Crystal & Symmetry & Case & Method & Remark & Substitution energy [eV] \\
\hline
Cu4TeSe5 & Pmmn & P substituting for Se (next to 4 Cu), 1 in 20 & HSE & doubtful: it includes the strain energy of another functional's geometry & 0.9 \\
Pb$_{3}$Sn$_{2}$SeTe$_{4}$ & Cm, No. 8 & P incorporated on the Te sublattice (site 2 of 4), on 1 of 12 sublattice sites & r²SCAN & - & 1.4 \\